Calculated properties

r²SCAN predicts that CaB3O3(OH)5·4H2O in P21/c has an energy of cohesion of 4.57 eV atom⁻¹.